Within r²SCAN+SOC, AgMo₇ (space group P4/mmm) is found to have a density of states within about 0.4 eV of the Fermi energy of 0.783 states/eV per atom.

ordered Hg₀.₂₅Zn₀.₇₅Se (space group P3m1) was studied in PET-OMAD-S (machine-learned potential), where its E_form equals -0.53 eV/atom.

the NiScP (010) surface (space group Pnma) (7.4 Å thick) was studied in PBEsol+DMFT, where its largest lasting magnetic moment of any d shell in the paramagnetic regime equals 0.052 Bohr magnetons and its max. d-shell μ_inst equals 0.991 Bohr magnetons.

Within PBEsol, Ni₂Ca₅Sr₃S₁₂ (space group R32) is found to have a hole eff. mass (directional harmonic avg.) of 0.643 m_0 and an alloy formation enthalpy from the R-3c parent compounds Ca₄NiS₆ and Sr₄NiS₆ of -1.033 meV atom⁻¹.

Within TM, the In₂S₂Se (001) surface (space group C2/c) (14.9 Å thick) is found to have an ionization potential (IP) of 6.41 eV.

A neutral vacancy on the magnesium sublattice (next to 2 S and 2 Se) in Pb₃Mg₃S₄Se₂ (space group C2) (36 atoms per supercell, pure elements as reference) was studied in r²SCAN, where its defect formation energy equals 3.98 eV.

Neutral sulfur on the tin site in SnPb₃S₄ (space group P-1) (32 atoms per supercell, pure elements as reference) was studied in PET-OMAD-S (machine-learned potential), where its defect formation energy equals 1.80 eV.

NbZrO₄F (space group C2/m) was studied in mTASK (remark: doubtful), where its hole eff. mass (directional harmonic avg.) equals 4.438 m_0.

Within PET-OMat-S (machine-learned potential), substitutional silicon on the copper site in stannite-type ZnCu₂GeS₄ (1-in-10 replacement) is found to have a substitution energy of 2.32 eV.

Within r²SCAN, SnSi₂N₄ (space group Pm) (remark: doubtful) is found to have a hole eff. mass (directional harmonic avg.) of 1.692 m_0.

Within PBEsol+DMFT, a neutral vacancy on the sulfur sublattice (next to 3 Ni and 1 S) in CuNi₃S₈ (space group R-3) (24-atom supercell) is found to have a largest lasting magnetic moment of any d shell in the paramagnetic regime of 0.307 Bohr magnetons and a max. d-shell μ_inst of 1.125 Bohr magnetons.

Substitutional nickel on the copper site in Cu₃Au (space group P6₃/mmc) (1-in-18 replacement) was studied in optB88-vdW, where its density of states within about 0.4 eV of the Fermi energy equals 0.342 states/eV per atom.

Within PET-OMAD-S (machine-learned potential), La₈CdMg₅Ge₂ (space group I4/mmm) is found to have an atomic volume of 28.4 Å3/atom.

Within HSE06, the Pb₂K₂Ge₂O₇ (10-10) surface (space group P-3) (10.0 Å thick) is found to have a theoretical lowest direct bandgap of 3.680 eV.

Within HSE06, a neutral Nb-on-Mo antisite in NbMoCN (space group P-6m2) (32-atom cell, from the pure elements) (remark: doubtful: it includes the strain energy of another functional's geometry) is found to have a defect formation energy of -1.06 eV.

Neutral lanthanum on the magnesium site in PtLaMgGe₂ (space group I-4m2) (25-atom supercell) was studied in HSE06, where its density of states within about 0.4 eV of the Fermi energy equals 0.221 states/eV per atom.